{"formula": "Pd6GaAl", "sg": "Cmmm", "xc": "r²SCAN", "remark": "metallic, and in good metals electrons carry most of the heat", "bulk over shear modulus": 2.87, "longitudinal sound speed [km/s]": 4.91, "transverse sound speed [km/s]": 2.40, "mean sound speed [km/s]": 2.69, "Debye temperature [K]": 327, "minimum lattice thermal conductivity [W/(m K)]": 0.90}
{"formula": "TlIn2NpBr6", "sg": "R3, #146", "xc": "r²SCAN+rVV10", "effective density of valence states at 300 K [per cm³]": 8.3e+20, "distance to the next valence band of its spin [eV]": 0.08, "distance to the valence top of the other spin [eV]": 0.87}
{"formula": "SnTeSe", "sg": "Pmn21", "xc": "r²SCAN+rVV10", "formation energy [eV per atom]": -0.27}
{"formula": "C15H30O4", "sg": "P1, #1", "xc": "r²SCAN+rVV10", "elastic constant (C11) [GPa]": 27.2, "elastic constant (C12) [GPa]": 8.0, "elastic constant (C13) [GPa]": 9.5, "elastic constant (C22) [GPa]": 25.3, "elastic constant (C23) [GPa]": 15.7, "elastic constant (C33) [GPa]": 25.7}
{"formula": "RbZr2(AsO4)3", "sg": "R-3c", "xc": "r²SCAN shifted to the HSE06 gap", "refractive index at 589 nm (across c)": 1.71, "refractive index at 589 nm (along c)": 1.73}
{"formula": "AcZnSnH", "sg": "P3m1, #156", "xc": "r²SCAN", "hole mass (in the ab plane) [m_e]": 0.11, "hole mass (along c) [m_e]": 0.43}
{"formula": "ZnRhF7", "sg": "Imma, #74", "xc": "r²SCAN", "mean spins with what they induce (Rh) [μB]": 2}
{"formula": "Ti3NbZn4", "sg": "Pmmm, #47", "xc": "r²SCAN", "formation energy [eV per atom]": -0.16}